Computed values

Within DFT-r2SCAN, K_Ga in Ga7AlAs8 [F-43m, No. 216] (an ordered alloy, on the 24g site with 4 As neighbours at a mean 2.46 Å) is found to have a distance from the K atom to its nearest neighbour, As (charge -1) of 2.84 Å, a displacement of the K atom from the lattice site (charge -1) of 1.03 Å, a distance from the K atom to its nearest neighbour, As (charge -2) of 2.87 Å and a displacement of the K atom from the lattice site (charge -2) of 0.91 Å.
K_In in InAl3As4 [P-43m, No. 215] (an ordered alloy) was studied in DD-RSH-CAM, where its distance from the K atom to its nearest neighbour, As (charge +2) equals 2.96 Å, its displacement of the K atom from the lattice site (charge +2) equals 0.92 Å, its distance from the K atom to its nearest neighbour, As (charge +1) equals 2.94 Å, its displacement of the K atom from the lattice site (charge +1) equals 0.71 Å, its distance from the K atom to its nearest neighbour, As (charge 0) equals 2.88 Å and its displacement of the K atom from the lattice site (charge 0) equals 0.72 Å.